We ran r²SCAN on BaSnO2 (P21/c) (300 K) and found that its lattice thermal conductivity within one 100 nm grain (a) is 1.1 W/(m K), its lattice thermal conductivity within one 100 nm grain (b) is 1.1 W/(m K) and its lattice thermal conductivity within one 100 nm grain (c) is 1.2 W/(m K).
We ran r²SCAN on perovskite LaZrO2N (300 K) and found that its lattice thermal conductivity within one 100 nm grain (a) is 2.4 W/(m K), its lattice thermal conductivity within one 100 nm grain (b) is 3.2 W/(m K) and its lattice thermal conductivity within one 100 nm grain (c) is 2.4 W/(m K).
When Ga2Te2S (Cc) (300 K) is calculated with r2SCAN+rVV10, the lattice thermal conductivity within one 100 nm grain (a) is 2.2 W/(m K), the lattice thermal conductivity within one 100 nm grain (b) is 2.1 W/(m K) and the lattice thermal conductivity within one 100 nm grain (c) is 2.7 W/(m K).
When Mn2Ge3O8 (C2/m) (300 K) is calculated with r2SCAN+U, the lattice thermal conductivity within one 100 nm grain (a) is 5.3 W/(m K), the lattice thermal conductivity within one 100 nm grain (b) is 7.3 W/(m K) and the lattice thermal conductivity within one 100 nm grain (c) is 8.1 W/(m K).
We ran r²SCAN on V3AsTe3 (P63/m) (at 300 K) and found that its lattice thermal conductivity within one 100 nm grain (a) is 1.7 W/(m K), its lattice thermal conductivity within one 100 nm grain (b) is 1.7 W/(m K) and its lattice thermal conductivity within one 100 nm grain (c) is 3.6 W/(m K).
We ran r²SCAN on Sm2Be2GeO7 (P-421m) (300 K) and found that its lattice thermal conductivity within one 100 nm grain (a) is 3.8 W/(m K), its lattice thermal conductivity within one 100 nm grain (b) is 3.8 W/(m K) and its lattice thermal conductivity within one 100 nm grain (c) is 3.5 W/(m K).
We ran r2SCAN+rVV10 on Ba2Hf3S8 (C2/m) (600 K) and found that its lattice thermal conductivity within one 100 nm grain (a) is 0.97 W/(m K), its lattice thermal conductivity within one 100 nm grain (b) is 1.1 W/(m K) and its lattice thermal conductivity within one 100 nm grain (c) is 1.3 W/(m K).
When Sr2AgCuO4 (P4/mmm) (300 K) is calculated with r²SCAN (remark: metallic, and in good metals electrons carry most of the heat; the lattice part leaves out scattering by electrons, so may be too high), the lattice thermal conductivity within one 100 nm grain (a) is 4.1 W/(m K), the lattice thermal conductivity within one 100 nm grain (b) is 4.1 W/(m K) and the lattice thermal conductivity within one 100 nm grain (c) is 3.6 W/(m K).
We ran r²SCAN on Sr5Ge2N6 (C2/c) (at 300 K) and found that its lattice thermal conductivity within one 100 nm grain (a) is 1.2 W/(m K), its lattice thermal conductivity within one 100 nm grain (b) is 0.99 W/(m K) and its lattice thermal conductivity within one 100 nm grain (c) is 1.0 W/(m K).
We ran r²SCAN on green phase Y211 (600 K) and found that its lattice thermal conductivity within one 100 nm grain (a) is 1.8 W/(m K), its lattice thermal conductivity within one 100 nm grain (b) is 2.3 W/(m K) and its lattice thermal conductivity within one 100 nm grain (c) is 1.6 W/(m K).
We ran r²SCAN on TlPt2S3 (P-3m1) (300 K) and found that its lattice thermal conductivity within one 100 nm grain (a) is 2.4 W/(m K), its lattice thermal conductivity within one 100 nm grain (b) is 2.4 W/(m K) and its lattice thermal conductivity within one 100 nm grain (c) is 0.26 W/(m K).
When Sr2LaCu2GaO7 (Ima2) (300 K) is calculated with r²SCAN, the lattice thermal conductivity within one 100 nm grain (a) is 1.7 W/(m K), the lattice thermal conductivity within one 100 nm grain (b) is 2.5 W/(m K) and the lattice thermal conductivity within one 100 nm grain (c) is 3.2 W/(m K).
We ran r²SCAN on CuScS2 (C2/m) (300 K) and found that its lattice thermal conductivity within one 100 nm grain (a) is 1.8 W/(m K), its lattice thermal conductivity within one 100 nm grain (b) is 2.8 W/(m K) and its lattice thermal conductivity within one 100 nm grain (c) is 1.7 W/(m K).
When ZnGeN2 (I-42d) (at 300 K) is calculated with r²SCAN, the lattice thermal conductivity within one 100 nm grain (a) is 19 W/(m K), the lattice thermal conductivity within one 100 nm grain (b) is 19 W/(m K) and the lattice thermal conductivity within one 100 nm grain (c) is 20 W/(m K).
When tetragonal PdO (P42/mmc) (at 300 K) is calculated with r²SCAN, the lattice thermal conductivity within one 100 nm grain (a) is 39 W/(m K), the lattice thermal conductivity within one 100 nm grain (b) is 39 W/(m K) and the lattice thermal conductivity within one 100 nm grain (c) is 34 W/(m K).
When SnGeS2 (Pmc21) (600 K) is calculated with r2SCAN+rVV10, the lattice thermal conductivity within one 100 nm grain (a) is 1.9 W/(m K), the lattice thermal conductivity within one 100 nm grain (b) is 0.76 W/(m K) and the lattice thermal conductivity within one 100 nm grain (c) is 0.62 W/(m K).
We ran r²SCAN on InRuO4 (P2/c) (600 K) and found that its lattice thermal conductivity within one 100 nm grain (a) is 4.5 W/(m K), its lattice thermal conductivity within one 100 nm grain (b) is 3.9 W/(m K) and its lattice thermal conductivity within one 100 nm grain (c) is 5.6 W/(m K).
When potassium cuprate(III) (Cmcm) (600 K) is calculated with r²SCAN, the lattice thermal conductivity within one 100 nm grain (a) is 0.71 W/(m K), the lattice thermal conductivity within one 100 nm grain (b) is 1.3 W/(m K) and the lattice thermal conductivity within one 100 nm grain (c) is 6.4 W/(m K).
We ran r²SCAN on potassium copper phosphate (Cmce) (600 K) and found that its lattice thermal conductivity within one 100 nm grain (a) is 1.7 W/(m K), its lattice thermal conductivity within one 100 nm grain (b) is 0.89 W/(m K) and its lattice thermal conductivity within one 100 nm grain (c) is 0.75 W/(m K).
We ran r²SCAN on Ba3CaRu2O9 (P-3m1) (600 K) and found that its lattice thermal conductivity within one 100 nm grain (a) is 1.9 W/(m K), its lattice thermal conductivity within one 100 nm grain (b) is 1.9 W/(m K) and its lattice thermal conductivity within one 100 nm grain (c) is 1.7 W/(m K).
We ran r²SCAN on CaB2S4 (Cccm) (300 K) and found that its lattice thermal conductivity within one 100 nm grain (a) is 14 W/(m K), its lattice thermal conductivity within one 100 nm grain (b) is 3.2 W/(m K) and its lattice thermal conductivity within one 100 nm grain (c) is 2.8 W/(m K).
We ran r²SCAN on Cs2Ti(IO3)6 (R-3) (300 K) and found that its lattice thermal conductivity within one 100 nm grain (a) is 0.85 W/(m K), its lattice thermal conductivity within one 100 nm grain (b) is 0.85 W/(m K) and its lattice thermal conductivity within one 100 nm grain (c) is 1.0 W/(m K).
When HfH2S (R3m) (300 K) is calculated with r²SCAN, the lattice thermal conductivity within one 100 nm grain (a) is 16 W/(m K), the lattice thermal conductivity within one 100 nm grain (b) is 16 W/(m K) and the lattice thermal conductivity within one 100 nm grain (c) is 11 W/(m K).
We ran r²SCAN on LaSeF (P-6m2) (at 600 K) and found that its lattice thermal conductivity within one 100 nm grain (a) is 2.8 W/(m K), its lattice thermal conductivity within one 100 nm grain (b) is 2.8 W/(m K) and its lattice thermal conductivity within one 100 nm grain (c) is 2.6 W/(m K).